First-principles data

Q: What does r2SCAN+rVV10 give for the band of the bend of OH bonded to Ga and W (the higher in wavenumber of 2 such; one mode per cell) at the reacting site before the step O-WF5* + H2O → O-WF4(OH)* + HF (earlier: WF6 binds at O-H and loses F as HF) on amorphous InGaZnO4 with 6.9 OH per nm² (1.2 nm² cell) (remark: such values missed their lab check in r2SCAN+rVV10; one small patch, and a learned potential made the glass)?
A: The harmonic frequency ω is 940 cm⁻¹ and the harmonic wavenumber after deuteration (H → D) is 746 cm⁻¹.

Task: estimate the r2SCAN+rVV10 result for a gain peak (mostly the umbrella of CH3 bonded to Al) in the infrared difference spectrum (after less before, reacting groups only, field normal to the surface, 20 cm-1 line width) of the step Hf-O-H* + AlMe3 → Hf-O-AlMe2* + CH4 (earlier: HfCl4 binds at O-H and loses Cl as HCl, then H2O replaces the grafted group's Cl with OH, releasing HCl (three times)) on hydroxylated α-cristobalite SiO2(101) (single silanols, 4.9 OH/nm²) (simulation cell of 1.6 nm²) (remark: such values missed their lab check in r2SCAN+rVV10; the product may have lower forms).
Answer: harmonic frequency ω 1213 cm⁻¹

Q: What does r2SCAN+rVV10 give for the band of the twist of NH2 bonded to Hf and Si (mixed with the rock of NH2 bonded to Hf and Si; the lower in wavenumber of 2 such; one mode per cell) at the reacting site before the step N-H* + N-Hf(NH2)3* → (N)2Hf(NH2)2* + NH3 (earlier: HfCl4 binds at N-H and loses Cl as HCl, then NH3 replaces the grafted group's Cl with NH2, releasing HCl (three times)) on NH2/NH-terminated β-Si3N4(0001) (6.0 NH2 nm⁻², 6.0 NH nm⁻²) (simulation cell of 1.5 nm²) (remark: such values missed their lab check in r2SCAN+rVV10)?
A: The harmonic frequency ω is 901 cm⁻¹.

Q: What does r2SCAN meta-GGA give for P on N's site next to interstitial N in wurtzite GaN (space group P63mc) (charge +1, C1 symmetry, local vibrational mode: the 4th highest of 6 found about its light atoms, mostly of atoms other than the defect's P and N, in a phonon gap) (remark: its lab check passed, but had no case like this)?
A: The harmonic frequency ω is 516 cm⁻¹ and the mode wavenumber in the harmonic approximation (one N 1.78 Å from the defect's P labelled as ¹⁵N rather than ¹⁴N) is 507 cm⁻¹.

Task: estimate the rev-vdW-DF2 result for the band of the antisymmetric Mo-O stretch of O bonded to two Hf and Mo (mixed with the symmetric Hf-O stretch of O bonded to two Hf and Mo; the lower in wavenumber of 2 such; one mode per cell) at the reacting site after the step O-H* + O-MoO2Cl* → (O)2MoO2* + HCl (earlier: MoO2Cl2 binds at O-H and loses Cl as HCl) on hydroxylated monoclinic HfO2(001), with 7.6 bridging OH per nm² (1.1 nm² cell) (remark: such values missed their lab check in r2SCAN+rVV10; the product may have lower forms; less sure, as it couples to atoms that were held).
Answer: harmonic frequency ω 541 cm⁻¹

Q: What does rev-vdW-DF2 give for the band of the wag of CH2 bonded to two C (one mode per cell) at the reacting site after the step O-H* + Si(nPr)Cl3 → O-Si(nPr)Cl2* + HCl on (0001)-oriented α-Al2O3 with a hydroxylated surface (15.3 bridging OH sites/nm²) (simulation cell of 1.4 nm²) (remark: such values missed their lab check in r2SCAN+rVV10; the product may have lower forms)?
A: The harmonic frequency ω is 1330 cm⁻¹.

Task: estimate the RPBE at r2SCAN's lattice result for the Mg_Al–H_i complex in rhombohedral perovskite LaAlO3 (charge -2, C1 symmetry, local vibrational mode: the highest of 3) (remark: may depend on the cell's size and k-points).
Answer: harmonic frequency ω 1822 cm⁻¹

Task: estimate the rev-vdW-DF2 result for the band of the C-C stretch of CH3 bonded to C (mixed with the rock of CH3 bonded to C; the higher in wavenumber of 2 such; one mode per cell) at the reacting site after the step Si-H* + Ru(EtCp)(dmpd) → Si-Ru(EtCp)* + Hdmpd (dmpd = 2,4-dimethylpentadienyl) on Si(100)-(2×1)-H phase with all dimers doubly occupied as H–Si–Si–H (simulation cell of 1.2 nm²) (remark: the product may have lower forms).
Answer: harmonic frequency ω 1046 cm⁻¹

Task: estimate the RPBE at r2SCAN's lattice result for the O_i–O_i complex in bixbyite Y2O3 (charge 0, C1 symmetry, local vibrational mode: the highest of 2, mainly a stretch of O-O) (remark: its lab check passed, but had no case like this).
Answer: harmonic frequency ω 899 cm⁻¹

Task: estimate the r2SCAN+rVV10 result for the band of the C-H stretch of CH bonded to two C and two Mo (the higher in wavenumber of 2 such; one mode per cell) at the reacting site after the step aniline → NHPh* + H* (aniline dissociates at a bond to H) on Mo(110) (clean) (simulation cell of 1.1 nm²) (remark: such values missed their lab check in r2SCAN+rVV10; the product may have lower forms).
Answer: harmonic frequency ω 3127 cm⁻¹, Morse estimate of the anharmonic vibrational wave number 2996 cm⁻¹ and harmonic wavenumber after deuteration (H → D) 2305 cm⁻¹

Task: estimate the HSE06 at r2SCAN's lattice result for the V_As–H_i complex in zinc-blende BAs (charge +1, C3v symmetry, local vibrational mode: the 2nd highest of 3 found about its light atoms, a bend or wag of H across its bond to B, 2-fold degenerate).
Answer: harmonic wavenumber for a supercell of 64 lattice sites with single-k-point sampling 876 cm⁻¹

Q: What does r2SCAN meta-GGA give for the B_Si–Mg_Si complex in 4H-SiC (4H polytype, charge -2, C1 symmetry, local vibrational mode: the 3rd highest of 3, mostly of atoms other than the defect's B, in a phonon gap) (remark: its lab check passed, but had no case like this)?
A: The harmonic frequency ω is 660 cm⁻¹ and the mode wavenumber in the harmonic approximation (defect B as B-10 rather than B-11) is 662 cm⁻¹.